We ran HSE06+BSE on AlGaLi2Se4 in #82 and found that its median energy of the optical transitions is 5.738 eV.
We ran r2SCAN+SOC on V5Mo in P-3m1 and found that its density of states within about 0.2 eV of the Fermi level is 1.404 states/eV per atom.
When SnTi3 in #221 is calculated with WC, the volume is 18 Å³ per atom.
We ran DFT (r2SCAN) on O4Rb3Rh in #139 (uniaxial strain ε = -3% along [100]) and found that its lattice constant c is 7.384 Å, its density is 4.521 g/cm³, its mean distance to the nearest neighbour is 2.235 Å, its shortest distance from O to its first shell of neighbours is 1.851 Å, its longest distance from O to its first shell of neighbours is 1.851 Å and its mean transverse strain is 1.059 %.
We ran DFT (PBEsol) on GeO4Pt in #109 (remark: without LO-TO splitting) and found that its top optical phonon is 822 cm⁻¹.
We ran Stillinger-Weber (force field) on CdHg2S4Zn in #1 and found that its shear modulus (Hill average) is 27.22 GPa, its Young's modulus (Hill average) is 71.99 GPa, its highest zone-centre vibration of the computed cell is 427.8 cm⁻¹, its energy relative to the I-42m order is 2.716 meV/atom, its Poisson's ratio (Hill average) is 0.322 and its longitudinal speed of sound in a polycrystal is 4.090 km/s.
When N2PbSiZr4 in #10 (lattice parameters set to Ti4PbSiN2 values) is calculated with DFT (PBEsol), the density of states within about 0.2 eV of the Fermi level is 0.353 states/eV per atom, the shear modulus (Hill average) is 69.71 GPa, the Young's modulus (Hill average) is 195.2 GPa, the Poisson's ratio (Hill average) is 0.400, the longitudinal speed of sound in a polycrystal is 6.594 km/s and the transverse speed of sound in a polycrystal is 2.693 km/s.
When LaEu2Al6Ge6 in P-31m is calculated with DFT (PBEsol), the energy of formation is -0.5 eV per atom.
We ran hybrid DFT (HSE06) on PuNTe in P4/nmm (+1% biaxial strain in the (001) plane) and found that its density of states within about 0.2 eV of the Fermi level is 0.372 states/eV per atom, its spin polarisation near the Fermi level is 6.57 % and its largest spin moment on one atom is 3.640 μB.
When Pb4Sn2S3Se3 in Cm is calculated with DFT-LDA, the volume is 26 Å³ per atom.
When C22H24S2 in #2 is calculated with HSE06+D3, the mean electron mass is 4.16 electron masses.
We ran MACE-MPA-0 (machine-learned potential) on AgAsCu2STe3 in #8 and found that its volume is 27 Å³ per atom.
We ran PET-OMat-S (machine-learned potential) on MgHg7S4Se4 in P3m1 and found that its energy of formation is -0.3 eV per atom.
When AuC2U in #129 is calculated with MACE-MPA-0 (machine-learned potential), the lowest optical phonon at the zone centre (negative if imaginary) is -79.32 cm⁻¹.
When Al5NbTi6 in #10 (at 8 GPa) is calculated with DFT (PBEsol), the volume is 15 Å³ per atom.
When NbV5W4 in #123 is calculated with hybrid DFT (HSE06), the calculated band gap is 0.0 eV.
We ran DFT (r2SCAN) on Fe5Ni2PdPt2 in #123 (-1.2% biaxial strain parallel to (100)) and found that its net moment is 1.7 μB per atom.
We ran DFT (r2SCAN) on AlNb15 in #221 and found that its density is 8.255 g/cm³, its mean distance to the nearest neighbour is 2.840 Å, its lattice constant a is 6.587 Å and its mean distance from the Al site to its 14 nearest neighbours is 3.055 Å.
We ran PBEsol+SOC on Co3NbZn2 in #123 and found that its calculated band gap is 0.0 eV.
When CuPbS3 in #11 is calculated with hybrid DFT (HSE06), the calculated band gap is 0.0 eV.
When Cs2K2Zn4Sb3P in Cm (+0.8% uniaxial strain along [001]) is calculated with hybrid DFT (HSE06), the calculated band gap is 0.7 eV.
When HfGeN2O in I4mm is calculated with hybrid DFT (HSE06), the bulk modulus is 163 GPa.
When Ca2Co2NSi in #71 (-1.5% biaxial strain parallel to (010)) is calculated with PBEsol+DMFT, the largest lasting moment of a d shell in the paramagnet is 0.208 μB, the largest instantaneous moment of a d shell is 1.399 μB and the mass enhancement of the quasiparticles is 1.422.
When As5Ga6P in #8 (-2% biaxial strain parallel to (010)) is calculated with PET-OMat-S (machine-learned potential), the volume is 23 Å³ per atom.
When C18H14O2S2 in #2 (at 2 GPa) is calculated with rVV10, the calculated band gap is 0.6 eV.
We ran rSCAN on Au3In2 in R-3m (remark: doubtful: it includes the strain energy of another functional's geometry) and found that its energy of formation is -0.1 eV per atom.
We ran rVV10 on C6H4Br2O2S in Pc (+2% biaxial strain in the (001) plane) and found that its volume is 14 Å³ per atom.
When V3Sb in Cmcm is calculated with DFT (r2SCAN), the elastic Debye temperature is 342.6 K.
We ran DFT (r2SCAN) on B2Co3Ga2 in #65 and found that its bulk modulus is 199 GPa.
We ran DFT (r2SCAN) on CdCu2Pt4Sc8Zn in #10 (-2.4% biaxial strain parallel to (001)) and found that its lattice constant a is 7.879 Å, its lattice constant b is 4.558 Å, its lattice constant c is 8.244 Å, its density is 8.541 g/cm³, its mean distance to the nearest neighbour is 2.763 Å and its shortest distance from Pt to its first shell of neighbours is 2.754 Å.
When SnGe2SeTe2 in I4/mmm is calculated with DFT (PBEsol) (remark: without LO-TO splitting), the top optical phonon is 117 cm⁻¹.
We ran DFT-LDA on Se10Ti4Zr in #164 (at 1 GPa) and found that its density of states within about 0.4 eV of the Fermi level is 0.385 states/eV per atom.